Computed values

rVV10 predicts that C2H12F6N6Ti in C2/m (-1.2% biaxial strain in the (001) plane) (remark: doubtful) has a hole mass (harmonic mean over directions) of 2.371 m_e. DFT (PBEsol) predicts that BaI6SrTl2 in R3 (+4.5% uniaxial strain parallel to [0001]) has a hole mass (harmonic mean over directions) of 0.771 m_e, a median energy of the optical transitions of 5.523 eV, an energy relative to the unstrained cell of 1.564 meV/atom and a uniaxial stress, positive in tension of 0.255 GPa.